| Compound | Case | Method | Remark | Result |
|---|---|---|---|---|
| OH-terminated amorphous HfO2 (6.7 OH nm⁻²) | reaction O-H* + MoO2Cl2 → O-MoO2Cl* + HCl at a full inhibitor layer of bis(dimethylamino)dimethylsilane (bound by SiMe2(NMe2)2 + H* → SiC4H12N* + C2H7N; 1.7 per nm²), less one molecule per cell,, 1.19 nm² cell, gas at 10 Pa | transition-state theory on r²SCAN+rVV10 | not checked against measurements; a lower path may exist; from a constrained structure, not a true saddle; includes a rearrangement of the surface; one patch of a glass that a learned potential made; the top may be a constrained point on the way into the layer; with estimated vibrations | log10 of net reaction events per site per second at 250 °C, disregarding competing reactions 4.1; log10 of net reaction events per site per second at 400 °C, disregarding competing reactions 3.8; log10 of net reaction events per site per second at 550 °C, disregarding competing reactions 3.2 |
| OH-terminated amorphous SiO2 (4.1 OH nm⁻²) | reaction C6H15Si* + H2O → C6H16OSi + H* at a full inhibitor layer of butyl(dimethylamino)dimethylsilane (bound by SiMe2(nBu)(NMe2) + H* → SiC6H15* + C2H7N; 2.1 per nm²), 1.45 nm² cell, gas at 10 Pa | transition-state theory on ωB97M-V//r²SCAN+rVV10 | r2SCAN+rVV10 missed its lab check on layers' densities and losses; a higher saddle may lie on the way; one patch of a glass that a learned potential made; the slab has a lower form | log10 of net reaction events per site per second at 150 °C, disregarding competing reactions -12.2; log10 of net reaction events per site per second at 250 °C, disregarding competing reactions -9.9; log10 of net reaction events per site per second at 350 °C, disregarding competing reactions -8.3; log10 of net reaction events per site per second at 450 °C, disregarding competing reactions -7.1 |
| clean TiN(100) surface | reaction 2 PC6H6O3* → PC6H6O2* + PC6H5O3* + HO* at a full inhibitor layer of phenylphosphonic acid (bound by PhPO3H2 → PC6H6O3* + ½ H2; 4.5 per nm²), 1.78 nm² cell | transition-state theory on rev-vdW-DF2//r²SCAN+rVV10 | r2SCAN+rVV10 missed its lab check on layers' densities and losses; a higher saddle may lie on the way; faster ways of decomposing weren't searched; other bonds change too; the product can fall back, so it assumes a further step that takes 1 s; the products may lie far above their lowest places; with estimated vibrations | log10 of net reaction events per site per second at 150 °C, disregarding competing reactions -14.9; log10 of net reaction events per site per second at 250 °C, disregarding competing reactions -11.9; log10 of net reaction events per site per second at 350 °C, disregarding competing reactions -9.9; log10 of net reaction events per site per second at 450 °C, disregarding competing reactions -8.4 |
| Si(110) at 1 ML H coverage (one H on every top-layer Si) | reaction Si-H* + MoOCl4 → Si-MoOCl3* + HCl, 1.25 nm² cell, gas at 10 Pa | transition-state theory on r²SCAN+rVV10 | this method missed its lab check on sticking probabilities; a lower path may exist; a spin crossing wasn't calculated; an electron probably moves on adsorption; its electronic state is in doubt | log10 of net reaction events per site per second at 150 °C, disregarding competing reactions -7.2; log10 of net reaction events per site per second at 250 °C, disregarding competing reactions -5.4; log10 of net reaction events per site per second at 350 °C, disregarding competing reactions -4.2; log10 of net reaction events per site per second at 450 °C, disregarding competing reactions -3.2 |
| bare (111) face of copper | reaction [C4H9S]* + SiH(NMe2)3 → NMe2* + [C4H9S]SiH(NMe2)2 (SiH(NMe2)3 = tris(dimethylamino)silane) at a full inhibitor layer of butanethiol (bound by BuSH → C4H9S* + ½ H2; 6.1 per nm²), 1.48 nm² cell, gas at 10 Pa | transition-state theory on optB88-vdW//r²SCAN+rVV10 | not checked against measurements; a surface atom is drawn up, over an unknown barrier; an inhibitor lifts off the surface, over an unknown barrier; from a constrained structure, not a true saddle; the final products' energy is unknown; with estimated vibrations | log10 of net reaction events per site per second at 150 °C, disregarding competing reactions -51.3; log10 of net reaction events per site per second at 250 °C, disregarding competing reactions -41.9; log10 of net reaction events per site per second at 350 °C, disregarding competing reactions -35.5 |
| OH-terminated amorphous Al2O3 (7.2 OH nm⁻²) | reaction O-[C3H9Si]* + ZnEt2 → O-ZnEt* + [C3H9Si]Et (ZnEt2 = diethylzinc) at a full inhibitor layer of (dimethylamino)trimethylsilane (bound by SiMe3(NMe2) + H* → SiC3H9* + C2H7N; 2.7 per nm²), 1.11 nm² cell, gas at 10 Pa | transition-state theory on rev-vdW-DF2//r²SCAN+rVV10 | not checked against measurements; one patch of a glass that a learned potential made; the slab has a lower form; with estimated vibrations | log10 of net reaction events per site per second at 150 °C, disregarding competing reactions -18.6; log10 of net reaction events per site per second at 250 °C, disregarding competing reactions -15.3; log10 of net reaction events per site per second at 350 °C, disregarding competing reactions -12.9 |
| amorphous MoO3 with 4.1 OH per nm² (a model of molybdenum's native oxide) | reaction [C2H5O]* + MoO2Cl2 → Cl* + [C2H5O]MoO2Cl at a full inhibitor layer of ethanol (bound by EtOH + OH* → C2H5O* + H2O; 3.4 per nm²), less one molecule per cell,, 1.46 nm² cell, gas at 10 Pa | transition-state theory on r²SCAN+rVV10 | not checked against measurements; from a constrained structure, not a true saddle; in the adsorbed product the ligand only bridges to the surface; one patch of a glass that a learned potential made; the constraint may raise the top; the products lie above the transition state; with estimated vibrations | log10 of net reaction events per site per second at 250 °C, disregarding competing reactions 3.0; log10 of net reaction events per site per second at 400 °C, disregarding competing reactions 2.7; log10 of net reaction events per site per second at 550 °C, disregarding competing reactions 2.1 |
| Si0.5Ge0.5(100) with OH on each dimer's Si and H on its Ge, on alternate sides of the row | reaction O-[C3H9Si]* + HfCl4 → O-HfCl3* + [C3H9Si]Cl at a full inhibitor layer of (dimethylamino)trimethylsilane (bound by SiMe3(NMe2) + H* → SiC3H9* + C2H7N; 3.3 per nm²), less one molecule per cell,, 1.22 nm² cell, gas at 10 Pa | transition-state theory on r²SCAN+rVV10 | not checked against measurements; one random arrangement of the alloy; with estimated vibrations | log10 of net reaction events per site per second at 150 °C, disregarding competing reactions -15.3; log10 of net reaction events per site per second at 250 °C, disregarding competing reactions -12.5; log10 of net reaction events per site per second at 350 °C, disregarding competing reactions -10.6 |